Calculated properties

Q: What does HSE06 give for YTiNbIr2 (I-4m2)?
A: The calculated E_g is 0.00 eV.

Q: What does mTASK give for cubic Cs2SiF6 (Fm-3m, no. 225) (+2% biaxial strain parallel to (111))?
A: The calculated E_g is 11.63 eV.

Q: What does r2SCAN give for IrCoCu2Al6 (P3m1)?
A: The calculated E_g is 0.00 eV.

Task: estimate the rSCAN result for ZrTa2Ti3Ge2Si (Amm2).
Answer: calculated E_g 0.00 eV

Task: estimate the PBEsol result for trigonal MoV4Si3C8 (P3m1, no. 156) (keeping the Ta4MoSi3C8 lattice).
Answer: calculated E_g 0.00 eV

Task: estimate the r2SCAN result for D03 Fe3Si (nonmagnetic calculation).
Answer: calculated E_g 0.00 eV
Experiment gives Fe3Si (Fm-3m) a band gap of 0 eV (metallic, no gap).

Task: estimate the r2SCAN result for monoclinic LuY2Mg3N3O3 (C2/m, no. 12).
Answer: calculated E_g 1.46 eV

Task: estimate the HSE06+D3 result for α-CF4 (C2/c) (at 6 GPa).
Answer: calculated E_g 12.79 eV